Computed values

With GGA-PBE, we obtain for tungsten diarsenide in P6$_{3}$/mmc, no. 194 a formation energy of 0.0 eV per atom.